1. alpha-alumina, F–Hf complex (F$_{O}$–Hf$_{Al}$), charge -2, atom: Al with 1 F at 1.82 Å and 5 O at 1.96 to 2.10 Å, 1.8 Å from the defect: r²SCAN ΔSCF (remark: such values missed their lab check, which had only other elements) ΔBE(Al 2p) vs. defect-free bulk -1.91 eV, initial-state component of the aluminum 2p XPS chemical shift, referenced to the defect-free host -1.18 eV, core-hole screening component of the aluminum 2p XPS chemical shift vs. the defect-free crystal -0.73 eV
2. a-Al$_{2}$O$_{3}$-coated a-SiO$_{2}$, Al atom (bonded to 1 H at 1.68 Å and 4 O at 1.78 to 1.96 Å; bonded to the added H; 1.6 Å into the amorphous Al2O3 from the interface) at interstitial H (charge -1; 2.2 Å into the amorphous Al2O3 from the interface) in a stack: PBEsol ΔSCF on HSE06 geometries (remark: atoms' shifts narrowly missed their lab check; one small model of the interface; includes a wider rearrangement of the stack; the frozen core made Al's shifts 12% off in test molecules) aluminum 2p binding energy minus its average over the interior of the amorphous Al$_{2}$O$_{3}$ lacking the defect -0.20 eV, initial-state component of the Al 2p binding-energy shift, referenced to the average peak position inside the pristine a-Al$_{2}$O$_{3}$ -0.03 eV, screening contribution to the Al 2p binding-energy shift with respect to the average inside the a-Al$_{2}$O$_{3}$ without the defect -0.17 eV
3. rhombohedral perovskite lanthanum aluminate, substitutional Bi impurity at the Al site, charge 0, atom: Al with 6 O at 1.78 to 1.95 Å, 3.8 Å from the defect: r²SCAN ΔSCF (remark: such values missed their lab check, which had only other elements) ΔBE(Al 2p) vs. defect-free bulk -0.31 eV, initial-state component of the aluminum 2p XPS chemical shift, referenced to the defect-free host -0.27 eV, core-hole screening component of the aluminum 2p XPS chemical shift vs. the defect-free crystal -0.04 eV
4. fully strained Al$_{0.25}$Ga$_{0.75}$N epilayer on GaN(0001), Al atom (bonded to 3 N at 1.87 to 1.90 Å; 1.9 Å from the defect's centre; 6.2 Å into the Al0.25Ga0.75N from the interface at the N face (000-1) of GaN) at an N vacancy (charge 0; spin moment 1 μB; 6.1 Å into the Al0.25Ga0.75N from the interface at the Ga face (0001) of GaN) in a stack: HSE06 ΔSCF (remark: atoms' shifts narrowly missed their lab check; one small model of the interface; the alloy is an ordered stand-in; the mean of any spin-split line; includes a move of the unpaired electrons, which photoemission may not show; the frozen core made Al's shifts 12% off in test molecules) Al 2p CLS vs. the same atom with the defect absent 0.02 eV